Hf on In's site near the interface of amorphous HfO2 on amorphous In2O3, 3.0 Å into the amorphous In2O3 from interface 1, at a site bonded to 6 O
functional: HISS
remark: one site in one model; a metastable level in HSE06
ε(+2/+1) − E_VBM, a-In₂O₃: 1.12 eV